Simulation summary

Crystal & Symmetry & Method & Shear modulus [GPa] & Elastic modulus [GPa] \\
\hline
SrLaNiRuO$_{6}$ & Cm & r²SCAN & 58 & 156 \\
MgPt2Ge & Cmcm & r²SCAN & 47 & 126 \\
In$_{15}$RhGe$_{16}$Te$_{48}$ & P312 & r2SCAN+rVV10 & 15 & 39 \\
RuIr$_{2}$Te$_{6}$ & C2/m & r²SCAN & 58 & 146 \\
ThFeCo$_{4}$Si$_{3}$ & P6$_{3}$/m & r²SCAN & 85 & 218 \\
MgGeTeO$_{6}$ & P312 & r²SCAN & 79 & 199 \\
6H-perovskite Ba$_{3}$MgSb$_{2}$O$_{9}$ & - & r²SCAN & 58 & 147 \\
Co$_{3}$InSn$_{2}$ & P6/mmm & r²SCAN & 66 & 164 \\